Simulation summary

Within PET-OMAD-S (machine-learned potential), antiperovskite Ti3InC [Pm-3m] (remark: without LO-TO splitting) is found to have a highest-frequency Γ mode without LO–TO splitting of 653 1/cm.

Ti2TaRu3 [P4/mmm] was studied in r²SCAN (remark: without LO-TO splitting), where its highest-frequency Γ mode without LO–TO splitting equals 313 1/cm.